DFT results

A B_i center in bixbyite indium oxide (No. 206) (charge state +3) was studied in HSE06, where its B self-force constant along the softest principal axis equals 25.6 eV/Å², its intermediate principal on-site spring constant k_mid of boron equals 31.7 eV/Å² and its on-site IFC of B (stiffest axis) equals 34.3 eV/Å².
Within HSE06, a B_P center in indium phosphide (charge state -2) is found to have an on-site IFC of B (isotropic) of 12.5 eV/Å².